MgHf2Pt4Zn in R-3m; vdW-DF-cx (remark: doubtful: it includes the strain energy of another functional's geometry); formation enthalpy: -0.97 eV atom⁻¹
RhRu7 in Fm-3m, #225; RPA@PBEsol (remark: doubtful: it includes the strain energy of another functional's geometry); formation enthalpy: 0.09 eV atom⁻¹